{"formula": "monoclinic In4GaAs3Sb2", "sg": "Cm, monoclinic", "xc": "rev-vdW-DF2", "energy of mixing ΔE_mix (reference states: In5As3Sb2 and Ga5As3Sb2, both in space group Cm) [meV/atom]": 11.58}